Computed values

formula	case	method	remark	result
aqueous cleavage of the Si-N bond of Si(SiH3)(NH2)2-NHSiH3 (a cluster model of silicon-rich nitride) by acid hydrolysis with H3O⁺	3 further explicit waters, etchant at 1 mol/L, associative path	PBE0-D3(BJ)/SMD//B3LYP-D4	this method missed its lab check; the change with temperature is unreliable; probably overstates the barrier, as another protonated group would leave first; ωB97M-V's Si-N barriers are far below those from measured etch rates	log₁₀(k_TST/s⁻¹) per bond (80 °C, [etchant] = 1 M) 4.2; log₁₀(k_TST/s⁻¹) per bond (160 °C, [etchant] = 1 M) 5.6
dissociative electron attachment to gas-phase CuCl producing Cu⁻ and Cl	-	PBE0-D3(BJ)//ωB97X-D3(BJ)	not checked against measurements	thermochemical reaction threshold ΔE(0 K) 2.53 eV
gas-phase reaction ZrCp(NMe2)3 → ZrCpH(NMe2)2 + MeN=CH2	-	PBE0-D3(BJ)	not checked against measurements	enthalpy of reaction at 298 K 188.0 kJ mol⁻¹; entropy of reaction, ΔS_rxn (T = 298 K, P = 1 bar) 169 J/(mol K)
free pair of neutral lithium and nitrogen atoms	lowest electronic state found, head-on collision, by centre-of-mass energy	scalar-relativistic LDA	not checked against measurements	minimum internuclear distance at a collision energy of 1000 eV 0.1456 angstrom; minimum internuclear distance at a collision energy of 3000 eV 0.0683 angstrom